DFT results

| crystal | space group | case | method | result | measured |
|---|---|---|---|---|---|
| lithium aluminide | Pm-3m | - | PBEsol | net magnetic moment μ 0.00 μB/atom | - |
| Na2Ta2O5F2 | I41md | - | r2SCAN | density 6.08 g/cc; ΔE vs. competing phases 22 meV per atom; cohesive energy of the solid 6.15 eV/atom | Na2Ta2O5F2 (β, C2/m): density = 6.02 g/cm³ (direct density measurement) |
| CaTh(PO4)2 | Pc | temperature: 300 | Boltzmann equation in PET-OMat, on a structure that the potential relaxed and DFT didn't | off-diagonal share of the lattice thermal conductivity at 300 K in an MLIP-based BTE calculation 22 %; relative contribution of four-phonon processes to the scattering of heat-carrying modes at 300 K, from the Boltzmann transport equation with a machine-learned potential 7 %; MLIP-BTE mean free path Λ_50 at 50% thermal conductivity accumulation at 300 K 10.9 nm; MLIP lattice thermal conductivity in the a direction at 300 K from the phonon BTE 1.55 W/(m·K); phononic thermal conductivity κ_ph parallel to the crystallographic b axis at 300 K from the BTE with a machine learning potential (MLP) 1.74 W/(m·K); κ_ph ∥ c (300 K, BTE, ML potential) 2.18 W/(m·K) | - |
| VH2BO5 | Cc | - | r2SCAN | average volume per atom 8.9 Å^3/atom | - |
| BaO6Sb2Sr | R3 | - | r2SCAN | density 6.31 g/cc; ΔE vs. competing phases 125 meV per atom; cohesive energy of the solid 4.78 eV/atom | - |
| KF2 | C2/m | - | r²SCAN, of the electrons alone | birefringence Δn 0.572; optical refractive index 1.590 | - |
| AlBeIr2 | Fm-3m | - | time-dependent r²SCAN | energy of the dominant peak in the electron energy-loss spectrum from time-dependent DFT 25.7 eV | - |
| Cl6HgPd | P-31c | - | HSE06 | theoretical bandgap energy 1.78 eV | - |
| C2MoNSc2 | P63/mmc | - | PBEsol | electron-phonon resistivity at 300 K along the direction of highest conductivity 111.13 uOhm cm; ρ_max/ρ_min over crystal directions 2.13; phonon-limited electrical resistivity at 77 K from the Ziman formula 18.16 uOhm cm; temperature coefficient of the phonon-limited resistivity at 300 K 0.41 % per K; electron momentum relaxation time at 300 K (Drude model) 2.7 fs; plasma frequency (PBEsol) 3.64 eV | - |
| F18La5Y | C2 | - | PBEsol | net magnetic moment μ 0.00 μB/atom | - |
| ordered TlI0.5Br0.5 | Cmcm | - | HSE06 | theoretical bandgap energy 2.51 eV | - |
| HgNi | Pm-3m | - | anisotropic Eliashberg theory in PBEsol | anisotropic Eliashberg T_c 0.0 K | - |